DFT results

crystal & symmetry & case & method & result & expt. \\
\hline
Rb2LiVO4 & Cmc21 & - & r2SCAN & calculated density 3.61 g/cm³; ΔE vs. competing phases -21 meV/atom; cohesive energy per atom 4.83 eV atom⁻¹ & - \\
Al2TeS2 & Imm2, #44 & - & r²SCAN+rVV10 & average volume per atom 24.6 Å³/atom & - \\
LiHfON & Pmmn, #59 & - & HSE06 & computed electronic band gap 1.86 eV & - \\
HAsO2 & P21, #4 & - & r²SCAN+D4 & enthalpy of formation -1.18 eV atom⁻¹ & - \\
RbVB2O6 & Pna21 & - & r2SCAN & enthalpy of formation -2.54 eV atom⁻¹ & - \\
ZnAl2GeO6 & R3 & - & HSE06 & computed electronic band gap 5.65 eV & - \\
Sc2Te3 & Fddd, #70 & - & self-consistent phonons (a learned potential corrected by r²SCAN+rVV10, on DFT's structure as the potential relaxed it when warm) & lattice anharmonicity σ at 600 K calculated by SCPH with an r2SCAN+rVV10-corrected machine-learning force field 0.30 & - \\
BaInTeF & P4/nmm, #129 & - & r²SCAN+rVV10 & computed electronic band gap 0.09 eV & - \\
1T-RhTe2 & P-3m1, #164 & - & r2SCAN & magnetic moment 0.00 μB/atom & - \\
LiMg2B4 & Immm, #71 & - & r2SCAN & calculated density 2.15 g/cm³; cohesive energy per atom 4.28 eV atom⁻¹; density of states at the Fermi energy 0.244 per eV per atom & - \\
CuI & P-3m1, #164 & - & r²SCAN+rVV10, averaged at 300 K & average effective mass of holes 2.24 m₀ & CuI (F-43m): hole mass = 1.4 m_e (from emission band temperature shift, exciton-electron collision emission) \\
Tc2AlSi2 & I4/mmm, #139 & compare: mixture & RPBE against the same mixture & RPBE energy relative to the mixture of competing phases 1 meV/atom & - \\